First-principles data

the gas-phase ion-pair formation e⁻ + EtNH2 → CH2NH2⁺ + CH3⁻ + e⁻ (parent molecule: ethylamine) was studied in CCSD(T)//ωB97X-D3(BJ) (remark: not checked against measurements), where its thermochemical reaction threshold ΔE(0 K) equals 9.65 eV.